Calculated properties

Task: estimate the DFT (r2SCAN) result for tetragonal Au4Ga3PdSr2 (P-4m2, tetragonal).
Answer: density 9.93 g/cm³

Task: estimate the DFT (r2SCAN) result for hexagonal FSY (P63/mmc, hexagonal).
Answer: density 3.92 g/cm³
As measured, FSY (P63/mmc) has a density of 3.93 g/cm³ (hexagonal β, 293 K, directly measured, not X-ray, direct density measurement).

Task: estimate the DFT (r2SCAN) result for tetragonal FeTa2V (P4/mmm, tetragonal).
Answer: density 13 g/cm³

Q: What does DFT (r2SCAN) give for hexagonal AlCoS7Y3 (P63, hexagonal)?
A: The density is 3.91 g/cm³.

Q: What does r²SCAN+rVV10 give for orthorhombic HfP2Se6 (Fdd2, orthorhombic)?
A: The density is 4.54 g/cm³.

Task: estimate the DFT (r2SCAN) result for tetragonal Ag5F4O (I4/m, tetragonal) (remark: elastically unstable).
Answer: density 7.41 g/cm³

Task: estimate the r²SCAN+rVV10 result for Th5Bi3 (P63/mcm).
Answer: density 11.7 g/cm³

Q: What does r²SCAN+rVV10 give for monoclinic AlCrTe4 (P2/m, monoclinic)?
A: The density is 6.02 g/cm³.

Q: What does DFT (r2SCAN) give for hexagonal Fe6GeMn (P-6m2, hexagonal) (remark: elastically unstable)?
A: The density is 7.91 g/cm³.

Task: estimate the DFT (r2SCAN) result for Nb5Si3 (P63/mcm).
Answer: density 7.02 g/cm³
Experiment gives it a density of 7.05 g/cm³ (hexagonal, stabilized by carbon, nitrogen and boron).

Q: What does DFT (r2SCAN) give for K2Hg(SO4)2 (R-3m)?
A: The density is 4.56 g/cm³.

Q: What does DFT (r2SCAN) give for monoclinic GeLaRhSi (P21/m, monoclinic)?
A: The density is 7.18 g/cm³.